r2SCAN run on Al₄Pd₄La₃ (#71) finished: minimum Pd–Al interatomic distance = 2.62 Å, minimum La–Pd interatomic distance = 3.00 Å
r2SCAN run on Hf4ZrTi3 (Pmm2) finished: shortest Ti–Ti bond length = 2.75 Å, minimum Zr–Ti interatomic distance = 2.80 Å, minimum Hf–Ti interatomic distance = 2.88 Å, minimum Hf–Zr interatomic distance = 3.04 Å
r2SCAN run on Sn₄InBa (#71) finished: shortest Sn–Sn bond length = 2.94 Å, minimum In–Sn interatomic distance = 3.30 Å, minimum Ba–Sn interatomic distance = 3.70 Å
r2SCAN run on PtYLiGe₂ (#119) finished: shortest Ge–Ge bond length = 2.44 Å, minimum Li–Ge interatomic distance = 2.50 Å, minimum Pt–Ge interatomic distance = 2.50 Å, minimum Y–Ge interatomic distance = 3.12 Å
r2SCAN+rVV10 run on C18H15ClN2 (P-1) finished: minimum C–H interatomic distance = 1.08 Å, minimum C–N interatomic distance = 1.28 Å, shortest C–C bond length = 1.37 Å, minimum C–Cl interatomic distance = 1.73 Å
r2SCAN run on CuCo₂Y₅ (#140) finished: shortest Co–Co bond length = 2.22 Å, minimum Y–Co interatomic distance = 2.90 Å, minimum Y–Cu interatomic distance = 3.11 Å
r2SCAN+U run on VIn₂MgF₆ (#225) finished: minimum Mg–F interatomic distance = 2.01 Å, minimum V–F interatomic distance = 2.11 Å, minimum In–F interatomic distance = 2.92 Å
r2SCAN run on Ga₆Cu₃Co (#156) finished: minimum Co–Ga interatomic distance = 2.39 Å, minimum Cu–Ga interatomic distance = 2.40 Å
r2SCAN run on CrNaSeS (#160) finished: minimum Cr–S interatomic distance = 2.46 Å, minimum Cr–Se interatomic distance = 2.54 Å, minimum Na–S interatomic distance = 2.82 Å
r2SCAN run on Zn₆Au₅Rh (#71) finished: minimum Rh–Zn interatomic distance = 2.62 Å, minimum Au–Zn interatomic distance = 2.67 Å
r2SCAN+rVV10 run on TbNaSe₂ (#166) finished: minimum Tb–Se interatomic distance = 2.87 Å, minimum Na–Se interatomic distance = 3.00 Å
r2SCAN run on Sn₂Ag₃Ba (#12) finished: minimum Ag–Sn interatomic distance = 2.73 Å, minimum Ba–Ag interatomic distance = 3.61 Å
r2SCAN run on Zn₂Y₅Se₂ (#64) finished: shortest Zn–Zn bond length = 2.68 Å, minimum Y–Se interatomic distance = 2.98 Å, minimum Y–Zn interatomic distance = 2.98 Å
r2SCAN run on Ga₇PtLa₂ (#99) finished: minimum Pt–Ga interatomic distance = 2.46 Å, shortest Ga–Ga bond length = 2.48 Å, minimum La–Ga interatomic distance = 3.28 Å
r2SCAN+rVV10 run on K₅OBrCl₂ (#71) finished: minimum K–O interatomic distance = 2.49 Å, minimum K–Cl interatomic distance = 3.11 Å, minimum K–Br interatomic distance = 3.61 Å
r2SCAN+rVV10 run on Zn₅CsCl₁₁ (#12) finished: minimum Zn–Cl interatomic distance = 2.23 Å, minimum Cs–Cl interatomic distance = 3.59 Å
r2SCAN+rVV10 run on PuIn₃Cs₄Br₁₂ (#229) finished: minimum Pu–Br interatomic distance = 2.82 Å, minimum In–Br interatomic distance = 2.87 Å, minimum Cs–Br interatomic distance = 4.06 Å
r2SCAN run on Zn₂RbSbH₂ (#63) finished: minimum Zn–H interatomic distance = 1.75 Å, minimum Zn–Sb interatomic distance = 2.71 Å, minimum Rb–H interatomic distance = 3.29 Å
r2SCAN run on Zn₆Au₅La₃ (#71) finished: minimum Au–Zn interatomic distance = 2.62 Å, minimum La–Zn interatomic distance = 3.14 Å
r2SCAN+rVV10 run on KAuCl4 (P21/c) finished: minimum Au–Cl interatomic distance = 2.30 Å, minimum K–Cl interatomic distance = 3.13 Å
r2SCAN+rVV10 run on RaNa₂P₂ (#139) finished: shortest P–P bond length = 2.30 Å, minimum Na–P interatomic distance = 2.92 Å, minimum Ra–P interatomic distance = 3.50 Å
r2SCAN run on BiPd₃Te (#10) finished: minimum Pd–Te interatomic distance = 2.72 Å, minimum Pd–Bi interatomic distance = 2.74 Å
r2SCAN run on Cs2(H3PO4)(SeO4) (P21/c) finished: minimum H–O interatomic distance = 1.02 Å, minimum P–O interatomic distance = 1.48 Å, minimum Se–O interatomic distance = 1.63 Å, minimum Cs–O interatomic distance = 3.06 Å
r2SCAN run on Ti₂S (#62) finished: minimum Ti–S interatomic distance = 2.40 Å